Simulation summary

Compound & System & Method & Remark & Result \\
\hline
V_O defect in the TiN(001)–a-HfO2–TiN(001) sandwich & within the amorphous HfO2 layer, d = 9.2 Å from the electrode's outermost plane, interface 1, 3 Hf neighbours, 8.6×10¹³ cm^-2 & LAK & one site in one model; another charge is nearly as low & defect charge state with E_F aligned to the electrode Fermi level 0.00 e; number of electrons donated to the metal gate by the defect, Bader partitioning 0.00 \\
interstitial H in a stack of amorphous Al2O3 sandwiched between TiN(001) electrodes & 7.4 Å from the electrode's outer plane at interface 1, in the amorphous Al2O3, 8.6×10¹³ per cm² & LAK & one site in one model & defect charge state with E_F aligned to the electrode Fermi level -1 e; number of electrons donated to the metal gate by the defect, Bader partitioning -0.68; q_B(H), the net Bader charge -0.80 e \\
Mo on Al's site in a stack of amorphous Al2O3 between Mo(110) electrodes & within the amorphous Al2O3 layer, d = 9.0 Å from the electrode's outermost plane, interface 1, 4 O neighbours, 8.9×10¹³ cm^-2 & LAK & one site in one model & defect charge state with E_F aligned to the electrode Fermi level 0.00 e \\
H on O's site in a stack of monoclinic HfO2(010) between Mo(110) electrodes with 5.6 more O per nm² & 9.8 Å from the electrode's outer plane at interface 1, in the monoclinic HfO2, at a site bonded to 3 Hf, 9.4×10¹³ per cm² & HSE06 & one site in one model & defect charge state with E_F aligned to the electrode Fermi level 1 e; number of electrons donated to the metal gate by the defect, Bader partitioning 0.38; H–Hf bond length, the shortest bond of the H atom 2.11 Å; q_B(H), the net Bader charge -0.64 e \\